Computed values

Q: What does rSCAN give for hexagonal CrSi$_2$ (-0.5% [0001] uniaxial strain)?
A: The calculated direct band gap is 0.707 eV.
Experiment gives unstrained CrSi2 (P6222) a smallest direct gap of 0.67 eV (optical absorption).